DFT results

| Formula | Space group | Method | Result |
|---|---|---|---|
| Sc$_{2}$Mg$_{2}$Zn | No. 139 | DFT-r2SCAN | g(E$_{F}$) 0.70 per eV per atom |
| C$_{17}$H$_{12}$O$_{4}$ | No. 2 | r2SCAN+rVV10 | energy separation ΔE to the next valence band 0.19 eV |